First-principles data

[harmonic transition-state theory on rev-vdW-DF2] the reaction IrCl(CO)3* → Ir(CO)3* + Cl* on Si-terminated IrSi(011) (axes b < a < c) precovered with 10.2 H per nm², 1.57 nm² cell (remark: this method missed its lab check on clean surfaces' barriers; the layer rearranges into a higher form than its reference, and a lower one may exist; any barrier to entering the layer is left out; may be too fast, as any rise to the separated fragments isn't counted): log10 of the reaction probability per collision from the gas (300 °C, if the layer doesn't block it) = 0.0
[harmonic transition-state theory on optB88-vdW//rev-vdW-DF2] loss of one H atom from adsorbed CH3CH2I to the Ru(0001) surface, leaving CH2CH2I* and H*, at a chlorine precoverage of 5.9 atoms per nm², A = 1.02 nm² (remark: the same calculation in rev-vdW-DF2 missed its lab check on clean surfaces' barriers; the barrier may be too high, as the path starts above the reactants' lowest state; any barrier to entering the layer is left out): log10 of the reaction probability per collision from the gas (300 °C, if the layer doesn't block it) = -3.6